Simulation summary

ordered Mg<sub>0.75</sub>Cd<sub>0.25</sub>F<sub>2</sub> (No. 65), +3% [100] uniaxial strain by vdW-DF (remark: doubtful) → hole mass (harmonic mean over directions) 1.676 m_e